Simulation summary

| Formula | Space group | Case | Functional | Remark | Solute–vacancy binding energy (positive = attractive) [eV] |
|---|---|---|---|---|---|
| pentatitanium trisilicide | P6_3/mcm, #193 | vacancy-mediated migration of Fe, substitutional on the Ti site, paired with V_Ti | RPBE on r2SCAN geometries | not checked against measurements | 0.01 |
| iridium monosilicide | Pnma, #62 | vacancy-mediated migration of Sn, substitutional on the Si site, paired with a Si vacancy, b < a < c setting | r²SCAN | not checked against measurements | 0.40 |
| Ta2AlC | P63/mmc | Mn migration by the vacancy mechanism, on Al's site, paired with a vacancy of Al | r²SCAN | not checked against measurements | -0.10 |
| niobium(IV) carbide | Fm-3m, #225 | vacancy-mediated migration of Ge, substitutional on the C site, paired with V_C | RPBE on r2SCAN geometries | not checked against measurements; the ideal crystal is unstable in this method | -0.02 |
| TiSi | Pnma | Co migration by the vacancy mechanism, on Si's site, paired with a vacancy of Si, axes b < c < a | optB86b-vdW on r2SCAN geometries | not checked against measurements | 0.30 |
| dinickel silicide | Pnma, #62 | vacancy-mediated migration of Sb, initial Sb substitution on the Ni sublattice with an Ni vacancy, most stable pair places Sb on a Si site, setting b < a < c | r²SCAN | not checked against measurements; the host rearranges differently round the pair and the lone vacancy | 0.79 |
| rhodium aluminide | Pm-3m, #221 | vacancy-mediated migration of Pt, substitutional on the Al site, paired with V_Al | optB86b-vdW on r2SCAN geometries | not checked against measurements | -0.13 |
| rhodium monosilicide | Pnma, #62 | vacancy-mediated migration of Au, substitutional on the Si site, paired with a Si vacancy, b < a < c setting | r²SCAN | not checked against measurements | 0.62 |
| dipalladium silicide | P-62m, #189 | vacancy-mediated migration of K, substitutional on the Pd site, paired with V_Pd | RPBE on r2SCAN geometries | not checked against measurements; the host rearranges differently round the pair and the lone vacancy | 0.53 |
| gold dialuminide | Fm-3m, #225 | vacancy-mediated migration of Sn, substitutional on the Al site, paired with V_Al | RPBE on r2SCAN geometries | not checked against measurements | 0.36 |
| titanium diboride | P6/mmm, #191 | vacancy-mediated migration of Mg, substitutional on the Ti site, paired with V_Ti | r²SCAN | not checked against measurements; may not be converged with the cell's size | -0.27 |
| Al1 Sc1 | Pm-3m, #221 | vacancy-mediated migration of Be, substitutional on the Al site, paired with V_Al | PBEsol on r2SCAN geometries | not checked against measurements | -0.04 |
| ruthenium monoaluminide | Pm-3m, #221 | vacancy-mediated migration of Sc, substitutional on the Al site, paired with V_Al | optB86b-vdW on r2SCAN geometries | not checked against measurements; a structure wasn't relaxed in its final electronic state; the vacancy wasn't relaxed in its final electronic state; in the lowest pair an atom of Ru has filled the Al vacancy and left its own site empty | 0.14 |
| tungsten silicide | I4/mmm, #139 | vacancy-mediated migration of Ga, substitutional on the Si site, paired with V_Si | RPBE on r2SCAN geometries | not checked against measurements; may not be converged with the cell's size | -0.11 |
| Al1 Os1 | Pm-3m, #221 | vacancy-mediated migration of Cd, substitutional on the Os site, paired with V_Os | r²SCAN | not checked against measurements | 0.30 |
| titanium | P6_3/mmc, #194 | vacancy-mediated migration of Fe, substitutional on the Ti site, paired with V_Ti | RPBE on r2SCAN geometries | not checked against measurements | 0.07 |
| vanadium aluminium carbide | P6_3/mmc, #194 | vacancy-mediated migration of Re, substitutional on the Al site, paired with V_Al | PBEsol on r2SCAN geometries | not checked against measurements | -0.06 |
| trimolybdenum silicide | Pm-3n, #223 | vacancy-mediated migration of La, substitutional on the Mo site, paired with V_Mo | RPBE on r2SCAN geometries | not checked against measurements | 2.95 |
| Al3 Ni2 | P-3m1, #164 | vacancy-mediated migration of Fe, substitutional on the Al site, paired with V_Al | optB86b-vdW on r2SCAN geometries | not checked against measurements | 0.05 |
| Al1 Ir1 | Pm-3m, #221 | vacancy-mediated migration of Co, substitutional on the Al site, paired with V_Al | RPBE on r2SCAN geometries | not checked against measurements | -0.17 |
| ruthenium monosilicide | Pm-3m, #221 | vacancy-mediated migration of Cd, substitutional on the Si site, paired with V_Si | RPBE on r2SCAN geometries | not checked against measurements; may not be converged with the cell's size | -0.08 |
| tantalum diboride | P6/mmm, #191 | vacancy-mediated migration of W, substitutional on the Ta site, paired with V_Ta | RPBE on r2SCAN geometries | not checked against measurements | 0.12 |
| Ti2AlN | P63/mmc | Pt migration by the vacancy mechanism, on Al's site, paired with a vacancy of Al | optB86b-vdW on r2SCAN geometries | not checked against measurements | 0.03 |
| molybdenum mononitride | Pnma, #62 | vacancy-mediated migration of Sc, replacing molybdenum, paired with a molybdenum vacancy, with b < c < a | r²SCAN | not checked against measurements; the perfect host can distort, which makes this less sure; a structure wasn't relaxed in its final electronic state | 0.53 |